Simulation summary

compound; symmetry; functional; enthalpy of formation [eV/atom]
MgIr3 intermetallic; Imm2, no. 44; r2SCAN; -0.28
C6H16Br6N4O4Re; P-1, no. 2; r²SCAN+rVV10; -0.52
La11Ag4Al9 intermetallic; Cmmm, no. 65; r2SCAN; -0.35
Ba2CoNpO6 (barium cobalt neptunium oxide); Fm-3m, no. 225; r²SCAN+U; -2.87
RbPbCl3; R-3; r²SCAN+rVV10; -1.76
C2H5N4O3PZn; C2/c; r²SCAN+rVV10; -0.75
Y2Ni2Au intermetallic; Cmmm, no. 65; r2SCAN; -0.59
Ag7SbSe6; R3, no. 146; r2SCAN; -0.10